Computed values

| compound | case | theory | remark | result |
|---|---|---|---|---|
| adsorbate-free Ge(001)-(2×1) strained biaxially by +1.5% in the surface plane | reaction SiH4(g) → SiH3* + H* (dissociative adsorption) at the two atoms of one dimer (bare Ge and bare Ge), surface cell area 2.64 nm² | RPBE//r²SCAN+rVV10 | not checked against measurements | adsorption energy before reaction, E(adsorbed) − E(separated) 0.19 eV; overall reaction energy, from the separated reactants to the product -0.85 eV |
| α-cristobalite SiO₂(101) with 4.9 Q3 silanols per nm² | etch step (*NH)2(*O)SiF + H2O(g) → (*NH)(*O)SiF(OH) + *NH2 (H2O breaking the Si-N back bond; NH in place of two of the site's O neighbours), surface unit cell of 1.63 nm² | rev-vdW-DF2//r²SCAN+rVV10 | not checked against measurements | E_ads of the reactant prior to reaction (more negative = stronger binding) -0.62 eV; reaction energy ΔE_r from the isolated reactants to the product 0.05 eV |
| (2×1) Si(100) with F on every dimer atom, one each | etch step F2(g) → F (on a further Si and a further Si) + F (on the site's own Si), with the surface's Si-Si parted (the first reaction of F2 near the Si-Si back bond of (*Si)2SiF2; once the site has reacted with 1 F2), surface unit cell of 1.18 nm² | HSE06-D3(BJ)//r²SCAN+rVV10 | not checked against measurements | E_ads of the reactant prior to reaction (more negative = stronger binding) -0.04 eV; reaction energy ΔE_r from the isolated reactants to the product -5.66 eV |
| clean GaAs(111)A-2×2 | reaction SiH4(g) → SiH3* + H* (dissociative adsorption; SiH3 goes to the As atom and H to the Ga atom) at two bonded surface atoms (bare Ga and bare As), 1.66 nm² cell | rev-vdW-DF2//r²SCAN+rVV10 | not checked against measurements | adsorption energy before reaction, E(adsorbed) − E(separated) -0.19 eV; overall reaction energy, from the separated reactants to the product 0.24 eV |
| H-terminated Si₀.₇₅Ge₀.₂₅(001)-(2×1), pseudomorphically strained to Si (−1.0%) | reaction GeH4(g) + H* → GeH3* + H2(g) (exchange with a surface group; the molecule's Ge atom gives one of its own H atoms to the leaving group, and takes the surface's) at a surface Si atom, surface cell area 2.36 nm² | RPBE//r²SCAN+rVV10 | not checked against measurements; one random arrangement of the alloy | adsorption energy before reaction, E(adsorbed) − E(separated) 0.19 eV |
| clean (1̄11)-oriented slab of monoclinic ZrO₂ | etch step HF(g) → F (on 1 Zr) + H (on 1 O) (HF splitting its H-F bond, starting over Zr and O), surface unit cell of 1.33 nm² | HSE06-D3(BJ)//r²SCAN+rVV10 | not checked against measurements | E_ads of the reactant prior to reaction (more negative = stronger binding) -0.33 eV; reaction energy ΔE_r from the isolated reactants to the product -2.01 eV |
| Si(001)-2x1:H | reaction SnH4(g) + H* → SnH3* + H2(g) (exchange with a surface group; the two bonds swap partners) at a surface Ge atom next to Ge, surface cell area 2.36 nm² | rev-vdW-DF2//r²SCAN+rVV10 | not checked against measurements | adsorption energy before reaction, E(adsorbed) − E(separated) -0.21 eV; reaction energy from separated reactants to separated products -0.69 eV; energy of reaction from isolated reactants to adsorbed products, before any product desorbs -0.71 eV; E_des of the gaseous product 0.02 eV |
| clean Ge(001)-2x1 | reaction Si2H6(g) → Si2H5* + H* (dissociative adsorption; Si2H5 goes to the Sn atom and H to the Ge atom) at neighbouring atoms of two dimers in one row (bare Ge and bare Sn), surface cell area 2.56 nm² | r²SCAN+rVV10 | not checked against measurements | adsorption energy before reaction, E(adsorbed) − E(separated) -0.53 eV; overall reaction energy, from the separated reactants to the product -1.13 eV |
| clean Cu(111) | etch step NF3(g) → F (on 3 Cu) + NF2 (on 1 Cu) (NF3 breaking its N-F bond), surface unit cell of 0.88 nm² | RPBE//r²SCAN+rVV10 | not checked against measurements | E_ads of the reactant prior to reaction (more negative = stronger binding) 0.28 eV; reaction energy ΔE_r from the isolated reactants to the product -0.71 eV |
| (110)-oriented rutile TiO₂ with a bare surface | etch step CH3F(g) → CH3 (on 1 O) + F (on 1 Ti) (CH3F breaking its C-F bond), surface unit cell of 1.15 nm² | HSE06-D3(BJ)//r²SCAN+rVV10 | not checked against measurements; sensitive to the slab's thickness | E_ads of the reactant prior to reaction (more negative = stronger binding) -0.67 eV; reaction energy ΔE_r from the isolated reactants to the product -1.80 eV |
| hydroxylated (1̄11)-oriented monoclinic HfO₂ bearing 2.3 terminal hydroxyls and 2.3 bridging hydroxyls (OH) per nm² | etch step *Hf + *OH + HBr(g) → *Hf-Br + H2O(g) (HBr turning OH into H2O), surface unit cell of 1.31 nm² | r²SCAN+rVV10 | not checked against measurements | E_ads of the reactant prior to reaction (more negative = stronger binding) -0.62 eV; reaction energy from the separated reactants to the separated products -0.50 eV; energy of reaction from the isolated reactants to the adsorbed products, without desorption -1.74 eV; desorption energy (E_des) of the gas-phase product 1.25 eV |
| otherwise H-terminated diamond (111) surface | reaction C2H2(g) → C2H2* (addition to dangling bonds; one C atom bonds to the bare site) at a bare C atom, H on an adjacent C, 0.88 nm² surface cell | RPBE//r²SCAN+rVV10 | not checked against measurements | adsorption energy before reaction, E(adsorbed) − E(separated) 0.04 eV; overall reaction energy, from the separated reactants to the product -0.21 eV |
| clean Mo(110) | reaction SiMe3(NMe2) → SiMe3* + NMe2* (dissociative adsorption), surface cell area 1.12 nm² | r²SCAN+rVV10 | not checked against measurements | adsorption energy before reaction, E(adsorbed) − E(separated) -1.33 eV; overall reaction energy, from the separated reactants to the product -2.42 eV |
| adsorbate-free InP(001) in the 2×4 mixed-dimer structure | reaction Sb(CH3)3(g) → Sb(CH3)2* + CH3* (dissociative adsorption; Sb(CH3)2 goes to the In atom and CH3 to the P atom) at the two atoms of one dimer (bare In and bare P), surface cell area 2.77 nm² | rev-vdW-DF2//r²SCAN+rVV10 | not checked against measurements | adsorption energy before reaction, E(adsorbed) − E(separated) -0.67 eV; overall reaction energy, from the separated reactants to the product -1.06 eV |
| (010)-oriented β-Ga₂O₃ with a hydroxylated surface, 5.8 terminal and 5.8 bridge-bonded OH per nm² | reaction OH* + CF3COOH → O2CCF3* + H2O (surface group's replacement), surface cell area 1.37 nm² | HSE06-D3(BJ)//r²SCAN+rVV10 | not checked against measurements | adsorption energy before reaction, E(adsorbed) − E(separated) -1.02 eV; reaction energy from separated reactants to separated products -0.53 eV; energy of the separated products relative to the separated reactants, at the best site found -0.61 eV; energy of reaction from isolated reactants to adsorbed products, before any product desorbs -1.32 eV; E_des of the gaseous product 0.79 eV |
| amorphous Al2O3 with 7.2 F per nm² | ligand transfer F* + SiCl4 → Cl* + SiFCl3, which hands Cl to a top Al atom (originally bonded to 2 O and 2 F), 1.11 nm² cell | rev-vdW-DF2//r²SCAN+rVV10 | not checked against measurements; one patch of a glass that a learned potential made; the surface is metastable, as it has a lower form | E_ads of the reactant prior to reaction (more negative = stronger binding) -0.45 eV; reaction energy from the separated reactants to the separated products -0.24 eV; energy of reaction from the isolated reactants to the adsorbed products, without desorption -0.51 eV; desorption energy (E_des) of the gas-phase product 0.27 eV |